Calculated properties

## hydroxylated β-Ga2O3(010) (5.8 terminal OH/nm², 5.8 bridging OH/nm²), C atom (in C4H10AlO; bonded to 3 H and C; one of 2 alike) of the adsorbed product of the step O-H* + AlMe2(OiPr) → O-AlMe(OiPr)* + CH4, θ = 0.73 nm⁻²
r²SCAN+rVV10 results
remark: the product may have lower forms
bond length C-H: 1.09 Å
bond length C-C: 1.52 Å
height above the adsorbate-free surface's top heavy atom: 1.6 Å

## Cu(111) (clean surface), C atom (in CH3; bonded to 3 H, and to 3 Cu of the surface) of the adsorbed product of the step AlMe2(OiPr) → AlMe(OiPr)* + Me*, θ = 1.14 nm⁻²
r²SCAN+rVV10 results
remark: the product may have lower forms
bond length C-H: 1.10 Å
shortest bond length C-Cu (to the surface): 2.20 Å
longest bond length C-Cu (to the surface): 2.21 Å
height above the adsorbate-free surface's top heavy atom: 1.7 Å

## Ru(0001) (clean surface), C atom (bonded to H, 2 C and Hf; C-C 1.40 to 1.43 Å, C-Hf 2.50 Å; one of 3 alike) of intact adsorbed Hf(MeCp)2Me(OMe), θ = 0.63 nm⁻²
r²SCAN+rVV10 results
remark: partly dissociated, with a bond stretched by over 18%; at best metastable, as a reacted form is lower
bond length C-H: 1.08 Å
height above the adsorbate-free surface's top heavy atom: 3.1 Å

## bare β-Si3N4(0001), C atom (in C2H5; bonded to 3 H and C; one of 2 alike) of reacted GaEt3 (split into C2H5Ga (on N) and 2 × C2H5 (on Si)), coverage 0.67 per nm²
r²SCAN+rVV10 results
remark: the surface is metastable, as it has a lower form; other products may be lower
bond length C-H: 1.09 Å
bond length C-C: 1.53 Å
height above the adsorbate-free surface's top heavy atom: 2.6 Å

## bare zinc-blende ZnS(110), C atom (bonded to H, N and C; one of 2 alike) of intact adsorbed pyridine, θ = 0.82 nm⁻²
r²SCAN+rVV10 results
bond length C-H: 1.08 Å
bond length C-N: 1.34 Å
bond length C-C: 1.38 Å
height above the adsorbate-free surface's top heavy atom: 2.1 Å

## hydroxylated α-cristobalite SiO2(101) (single silanols, 4.9 OH/nm²), C atom (in C4H10InO3; bonded to 2 H, O and C) of the adsorbed product of the step O-InEt2* + O3 → O-InEt(OOOEt)* (earlier: InEt3 binds at O-H and loses Et as C2H6), θ = 0.61 nm⁻²
r²SCAN+rVV10 results
remark: the product may have lower forms
bond length C-H: 1.09 Å
bond length C-O: 1.45 Å
bond length C-C: 1.51 Å
height above the adsorbate-free surface's top heavy atom: 1.6 Å

## bare Ge(100) p(2×2) surface with tilted dimers, C atom (bonded to 3 H and Si; one of 3 alike) of intact adsorbed SiMe3(OMe), θ = 0.78 nm⁻²
r²SCAN+rVV10 results
bond length C-H: 1.09 Å
bond length C-Si: 1.85 Å
height above the adsorbate-free surface's top heavy atom: 3.0 Å

## clean bixbyite Y2O3(111) surface, C atom (in C2H5S; bonded to 3 H and C) of reacted EtSH (split into C2H5S (on Y) and H (on O)), θ = 0.52 nm⁻²
r²SCAN+rVV10 results
remark: other products may be lower
bond length C-H: 1.09 Å
bond length C-C: 1.52 Å
height above the adsorbate-free surface's top heavy atom: 2.9 Å

## clean (100) surface of MgO, C atom (bonded to H, O and 2 C) of intact adsorbed AlMe2(OiPr), θ = 0.71 nm⁻²
r²SCAN+rVV10 results
bond length C-H: 1.10 Å
bond length C-O: 1.41 Å
bond length C-C: 1.52 Å
height above the adsorbate-free surface's top heavy atom: 3.3 Å

## hydroxyl-terminated monoclinic HfO2 (-111) (terminal OH: 2.3 nm⁻², bridging OH: 2.3 nm⁻², H2O: 2.3 nm⁻²), C atom (bonded to H and 2 C; one of 3 alike) of intact adsorbed pyridine, θ = 0.76 nm⁻²
r²SCAN+rVV10 results
bond length C-H: 1.08 Å
shortest bond length C-C: 1.38 Å
longest bond length C-C: 1.39 Å
height above the adsorbate-free surface's top heavy atom: 2.6 Å

## Mo(110) (clean surface), C atom (bonded to H, 2 C and Ru, and to Mo of the surface) of intact adsorbed (2,4-dimethylpentadienyl)(ethylcyclopentadienyl)ruthenium, θ = 0.89 nm⁻²
r²SCAN+rVV10 results
remark: partly dissociated, with a bond stretched by over 18%
bond length C-H: 1.12 Å
shortest bond length C-C: 1.44 Å
longest bond length C-C: 1.45 Å
bond length C-Ru: 2.24 Å
bond length C-Mo (to the surface): 2.45 Å
height above the adsorbate-free surface's top heavy atom: 2.5 Å

## OH-terminated anatase TiO2(001) (4.7 terminal OH nm⁻²), C atom (bonded to 2 H and 2 C) of intact adsorbed Si(nPr)Cl3, θ = 0.78 nm⁻²
r²SCAN+rVV10 results
remark: the real surface's full reconstruction is left out
bond length C-H: 1.09 Å
shortest bond length C-C: 1.52 Å
longest bond length C-C: 1.53 Å
height above the adsorbate-free surface's top heavy atom: 2.0 Å

## bare Si(100) p(2×2) surface with tilted dimers, C atom (bonded to 2 H, N and C; one of 6 alike) of intact adsorbed Ta(NtBu)(NEt2)3, θ = 0.42 nm⁻²
r²SCAN+rVV10 results
remark: at best metastable, as a reacted form is lower
bond length C-H: 1.09 Å
bond length C-N: 1.50 Å
bond length C-C: 1.52 Å
height above the adsorbate-free surface's top heavy atom: 2.1 Å

## hydroxylated wurtzite ZnO(0001) (5.6 bridging OH/nm²), C atom (in C10H14InO4; bonded to H and 2 C; one of 2 alike) of the adsorbed product of the step O-H* + In(acac)3 → O-In(acac)2* + Hacac, θ = 0.92 nm⁻²
r²SCAN+rVV10 results
remark: the slab has an unscreened polarization field; the product may have lower forms
bond length C-H: 1.08 Å
bond length C-C: 1.41 Å
height above the adsorbate-free surface's top heavy atom: 3.0 Å

## TiSi2(001) (Strukturbericht C54, clean surface), C atom (bonded to 3 H and O) of intact adsorbed SiMe3(OMe), θ = 0.64 nm⁻²
r²SCAN+rVV10 results
remark: the thin slab distorts; the surface is metastable, as it has a lower form; at best metastable, as a reacted form is lower; a bond of the surface opens
bond length C-H: 1.09 Å
bond length C-O: 1.46 Å
height above the adsorbate-free surface's top heavy atom: 2.7 Å

## Rh(111) (clean surface), C atom (in C2H4; bonded to 2 H and C, and to Rh of the surface; one of 2 alike) of the adsorbed product of the step Et* → CH2=CH2* + H* (earlier: Et is adsorbed alone), θ = 1.01 nm⁻²
r²SCAN+rVV10 results
remark: the product may have lower forms
bond length C-H: 1.09 Å
bond length C-C: 1.41 Å
bond length C-Rh (to the surface): 2.15 Å
height above the adsorbate-free surface's top heavy atom: 2.3 Å

## AlN(0001) surface with three F atoms per four surface Al atoms, C atom (bonded to 3 H and Al, and to Al of the surface; one of 2 alike) of intact adsorbed AlMe3, θ = 1.00 nm⁻²
r²SCAN+rVV10 results
remark: the slab has an unscreened polarization field; a bond of the surface opens
bond length C-H: 1.10 Å
bond length C-Al: 2.03 Å
bond length C-Al (to the surface): 2.08 Å
height above the adsorbate-free surface's top heavy atom: 0.4 Å

## hydroxyl-terminated α-Al2O3(0001) at a bridging OH coverage of 15.3 nm⁻², C atom (in a molecule with no bond to the surface; bonded to 2 H, N and C; one of 2 alike) of intact adsorbed trimethyl(pyrrolidino)silane, θ = 0.73 nm⁻²
r²SCAN+rVV10 results
bond length C-H: 1.10 Å
bond length C-N: 1.49 Å
bond length C-C: 1.53 Å
height above the adsorbate-free surface's top heavy atom: 3.1 Å

## Ir(111) slab with a p(2×2) array of O adatoms in threefold fcc positions (¼ monolayer), C atom (in C3H9AlN; bonded to 3 H and N; one of 3 alike) of reacted AlH3(NMe3) (split into C3H11AlN (on Ir and O) and H (on Ir)), θ = 0.98 nm⁻²
r²SCAN+rVV10 results
remark: other products may be lower
bond length C-H: 1.09 Å
bond length C-N: 1.49 Å
height above the adsorbate-free surface's top heavy atom: 2.8 Å

## bixbyite-phase In2O3(111) after hydroxylation, with 3.4 OH/nm² in bridging positions, C atom (in C2H5O; bonded to 3 H and C) of the adsorbed product of the step OH* + EtOH → OEt* + H2O, θ = 0.56 nm⁻²
r²SCAN+rVV10 results
remark: the product may have lower forms
bond length C-H: 1.09 Å
bond length C-C: 1.52 Å
height above the adsorbate-free surface's top heavy atom: 1.8 Å

## bare θ-TaN(0001), ending in Ta, C atom (in C3H7O; bonded to H, O and 2 C) of reacted iPrOH (split into C3H7O (on Ta) and H (on Ta)), θ = 1.12 nm⁻²
r²SCAN+rVV10 results
remark: the surface is metastable, as it has a lower form; other products may be lower
bond length C-H: 1.09 Å
bond length C-O: 1.50 Å
bond length C-C: 1.51 Å
height above the adsorbate-free surface's top heavy atom: 2.8 Å

## clean (110) surface of GaAs, C atom (bonded to H and 2 C; C-C 1.38 to 1.43 Å) of intact adsorbed Pt(MeCp)Me3, θ = 0.74 nm⁻²
r²SCAN+rVV10 results
remark: partly dissociated, with a bond stretched by over 18%
bond length C-H: 1.08 Å
height above the adsorbate-free surface's top heavy atom: 2.5 Å

## Ti(0001) (clean surface), C atom (in C6H5CoO; bonded to H, 2 C and Co, and to Ti of the surface) of the adsorbed product of the step CoCp(CO)2 → Co(C5H5)(CO)* + CO*, θ = 0.84 nm⁻²
r²SCAN+rVV10 results
remark: the product may have lower forms
bond length C-H: 1.10 Å
shortest bond length C-C: 1.43 Å
longest bond length C-C: 1.44 Å
bond length C-Co: 2.05 Å
bond length C-Ti (to the surface): 2.68 Å
height above the adsorbate-free surface's top heavy atom: 2.7 Å

## bare GaN(10-10), C atom (in C3H7O; bonded to H, O and 2 C) of reacted iPrOH (split into C3H7O (on Ga) and H (on N)), coverage 1.01 per nm²
r²SCAN+rVV10 results
remark: other products may be lower
bond length C-H: 1.10 Å
bond length C-O: 1.42 Å
shortest bond length C-C: 1.52 Å
longest bond length C-C: 1.53 Å
height above the adsorbate-free surface's top heavy atom: 2.6 Å